compound; case; method; remark; result
clean Si(100)-p(2×2) with buckled dimers; Si atom (bonded to 3 H and N) of intact adsorbed SiH3(NiPr2), coverage 0.85 per nm²; r²SCAN ΔSCF on r²SCAN+rVV10 geometries; "its lab check passed, but had no case like this; at best metastable, as a reacted form is lower"; "Si 2p3/2 core-electron binding energy (CEBE) from the adsorbate-free substrate's vacuum level on a scale anchored to one measured line 106.41 eV; Si 2p3/2 relative binding energy (substrate line set to zero) 2.17 eV; Si 2p3/2 initial-state shift vs. the substrate line 1.09 eV; final-state contribution to the Si 2p3/2 core-level shift relative to the substrate peak 1.08 eV"
α-cristobalite SiO2(101) with 4.9 single silanols per nm²; "Si atom (in H2ISi; bonded to 2 H and I, and to O of the surface) of the adsorbed product of the step O-H* + SiH2I2 → O-SiH2I* + HI, coverage 0.61 per nm²"; r²SCAN ΔSCF on r²SCAN+rVV10 geometries; "its lab check passed, but had no case like this; the product may have lower forms"; "Si 2p3/2 core-electron binding energy (CEBE) from the adsorbate-free substrate's vacuum level on a scale anchored to one measured line 107.84 eV; Si 2p3/2 relative binding energy (substrate line set to zero) -0.81 eV; Si 2p3/2 initial-state shift vs. the substrate line -0.42 eV; final-state contribution to the Si 2p3/2 core-level shift relative to the substrate peak -0.39 eV"
β-Si3N4(0001) with 6.0 F and 6.0 NH per nm²; "surface Si atom (bonded to 3 N, and to C of the adsorbate; 1.2 Å below the adsorbate-free surface's top heavy atom) beside reacted AlMe3 (split into C2H6AlF (with F from the slab, with no bond to the surface) and CH3 (on Si)), coverage 0.67 per nm²"; r²SCAN ΔSCF on r²SCAN+rVV10 geometries; "its lab check passed, but had no case like this; other products may be lower"; "Si 2p3/2 core-electron binding energy (CEBE) from the adsorbate-free substrate's vacuum level on a scale anchored to one measured line 106.63 eV; Si 2p3/2 relative binding energy (substrate line set to zero) -0.16 eV; Si 2p3/2 initial-state shift vs. the substrate line -0.28 eV; final-state contribution to the Si 2p3/2 core-level shift relative to the substrate peak 0.12 eV"
clean NiSi(010) slab (Miller indices referred to the Pnma cell with b shortest); "surface Si atom (bonded to 4 Ni and Si, and to S of the adsorbate; level with the adsorbate-free surface's top heavy atom) beside reacted EtSH (split into C2H5S (on Si) and H (on Si)), coverage 0.89 per nm²"; r²SCAN ΔSCF on r²SCAN+rVV10 geometries; "its lab check passed, but had no case like this; the thin slab distorts; the surface is metastable, as it has a lower form; other products may be lower"; "BE(Si 2p3/2) relative to the Fermi edge with single-line experimental calibration 99.57 eV; Si 2p3/2 relative binding energy (substrate line set to zero) 0.00 eV; Si 2p3/2 initial-state shift vs. the substrate line -0.02 eV; final-state contribution to the Si 2p3/2 core-level shift relative to the substrate peak 0.02 eV"
adsorbate-free CoSi2(111) cut to expose an intact Si-Co-Si sandwich layer; "surface Si atom (bonded to 3 Co and 3 Si, and to C of the adsorbate; level with the adsorbate-free surface's top heavy atom) beside reacted CF3 (split into CF2 (on Co and Si) and F (on Si)), coverage 0.91 per nm²"; r²SCAN ΔSCF on r²SCAN+rVV10 geometries; "its lab check passed, but had no case like this; other products may be lower"; "BE(Si 2p3/2) relative to the Fermi edge with single-line experimental calibration 98.94 eV; Si 2p3/2 relative binding energy (substrate line set to zero) -0.45 eV; Si 2p3/2 initial-state shift vs. the substrate line -0.43 eV; final-state contribution to the Si 2p3/2 core-level shift relative to the substrate peak -0.02 eV"
4H-SiC(0001), with one H on each top Si atom; "surface Si atom (bonded to 3 C, and to Si of the adsorbate; 0.1 Å above the adsorbate-free surface's top heavy atom) beside the adsorbed product of the step Si-H* + SiMe3(NMe2) → Si-SiMe3* + HNMe2, coverage 1.02 per nm²"; PBEsol ΔSCF on r²SCAN+rVV10 geometries; "its lab check passed, but had no case like this; the product may have lower forms"; "Si 2p3/2 core-electron binding energy (CEBE) from the adsorbate-free substrate's vacuum level on a scale anchored to one measured line 105.36 eV; Si 2p3/2 relative binding energy (substrate line set to zero) -0.22 eV"
AlN(0001), with NH2 on three in four of the top Al atoms and NH3 on the rest; "Si atom (in Cl5Si2; bonded to 2 Cl and Si, and to N of the surface) of reacted Si2Cl6 (split into Cl5H2NSi2 (with NH2 from the slab, with no bond to the surface) and Cl (on Al)), coverage 1.00 per nm²"; r²SCAN ΔSCF on r²SCAN+rVV10 geometries; "its lab check passed, but had no case like this; the slab has an unscreened polarization field; the slab's own field lowers the top's lines by roughly 0.55 eV against the substrate's; other products may be lower"; Si 2p3/2 core-electron binding energy (CEBE) from the adsorbate-free substrate's vacuum level on a scale anchored to one measured line 106.76 eV